| formula | symmetry | case | method | remark | result |
|---|---|---|---|---|---|
| La₂Rh₃PtP₄ (lanthanum rhodium platinum phosphide) | C222 | neutral vacancy on the lanthanum sublattice, vs. pure elements, 30 atoms/cell | DFT (r2SCAN) | - | formation energy E_f 5.14 eV |
| Pt2NiAl3 | R3m | In substituting for Al (site 1 of 3), 1 in 12 | HISS | - | density of states within about 0.4 eV of the Fermi energy 0.338 states/eV per atom |
| Mg5CdS6 | C2/m | (010) surface, 11.1 Å film | r2SCAN+rVV10+SOC | - | CBM depth below vacuum 3.19 eV |
| Cd4GeSe6 | Cc | Sb substituting for Se (site 1 of 6), 1 in 24 | DFT (r2SCAN) | doubtful | net magnetic moment of the simulation cell (spin only) 0.333 μB; max. atomic spin moment ms 0.088 μB |
| intermetallic Ni₃CuAl₂ | P4/mmm | neutral nickel-on-copper antisite, 24 atoms per supercell | LAK | doubtful: the average over energy may be far from the value at the Fermi level itself, and can even change the other way | density of states within about 0.4 eV of the Fermi energy 0.550 states/eV per atom |
| CsLiCl2 | P4/nmm | - | HISS | - | calculated electronic band gap 6.98 eV |
| MgPbSe₂ (magnesium lead selenide) | C2/m | bromine substituting for selenium (next to 3 Mg and 3 Pb), 1 out of 16 | hybrid DFT (HSE06) | - | calculated widest gap in the density of states around EF 1.147 eV; calculated HOMO-LUMO energy gap ΔEHL 0.000 eV |
| intermetallic Fe₃W | Pm3̄m | - | DFT (r2SCAN) | doubtful | cell volume per atom 12.0 Å³/atom |
| Ti₂CoIrGe₂ (titanium cobalt iridium germanide) | Pmc2₁ | - | hybrid DFT (HSE06) | - | density of states within about 0.4 eV of the Fermi energy 0.501 states/eV per atom; alloy formation enthalpy from the Pnma parent compounds TiIrGe and TiCoGe 4.976 meV atom⁻¹ |
| intermetallic V₁₅Ru | Pm3̄m | - | HSEsol | - | density of states within about 0.4 eV of the Fermi energy 1.164 states/eV per atom |
| Ti₄MoSi₃ (titanium molybdenum silicide) | Cmmm | neutral vacancy on the titanium sublattice, 32 atoms per supercell | hybrid DFT (HSE06) | - | density of states within about 0.4 eV of the Fermi energy 0.510 states/eV per atom |
| intermetallic Ba₅Pt₂In | Fmmm | cadmium substituting for indium, 1 out of 4 | DFT (PBEsol) | - | ΔE_sub 0.40 eV |
| Ti₂RuNiSb₂ (titanium ruthenium nickel antimonide) | I4̄2d | - | SevenNet-l3i5 (machine-learned potential) | - | c44 41.84 GPa; Poisson's ratio from the Hill-averaged bulk and shear moduli 0.355; longitudinal sound speed in the polycrystalline material 4.959 km/s; isotropic aggregate VS 2.353 km/s; θD^el 298.6 K |
| intermetallic SrPt₂In₃ (110) surface | Cmcm | 13.5 Å thick | r2SCAN+SOC | - | density of states within about 0.2 eV of the Fermi energy 0.478 states/eV per atom |
| intermetallic Sr₂CaAu₂ | P4/mbm | neutral vacancy on the strontium sublattice, vs. pure elements, 40 atoms/cell | hybrid DFT (HSE06) | doubtful: it includes the strain energy of another functional's geometry | formation energy E_f 1.70 eV |
| Y₄Ge₇ (yttrium germanide) | P2₁ | neutral vacancy on the germanium sublattice (site 1 of 4), supercell of 44 atoms, under yttrium-rich conditions | r2SCAN+rVV10 | doubtful: it includes the strain energy of another functional's geometry | formation energy E_f -1.10 eV |